Q: What does MACE-MPA-0 (machine-learned potential) give for neutral interstitial O in monoclinic Rh₃Cu (C2/m, no. 12) (supercell of 32 atoms, under copper-rich conditions)?
A: The defect formation enthalpy ΔHf is 2.4 eV.

Q: What does r2SCAN+D3(BJ) give for rhombohedral aluminum chloride (R3̄, no. 148)?
A: The ΔHf is -1.8 eV per atom.
Experimentally, AlCl3 (hexagonal) has a formation enthalpy of -704.2 kJ/mol (298 K).

Task: estimate the r2SCAN meta-GGA result for a neutral Al vacancy defect (site 2 of 4) in rhombohedral Ca₃LaAl₈ (R3m, no. 160) (48-atom simulation cell).
Answer: average nearest-neighbor outward relaxation at the defect site 0.040 Å and largest displacement magnitude among host-lattice atoms 0.081 Å

Q: What does r2SCAN+SOC give for a neutral Te vacancy defect (next to 2 Rh, 1 Ru and 1 Te) in monoclinic RuRhTe₄ (P2₁/c, no. 14) (24-atom simulation cell)?
A: The near-Fermi-level density of states (DOS, window half-width ≈ 0.4 eV) is 0.379 states/eV per atom.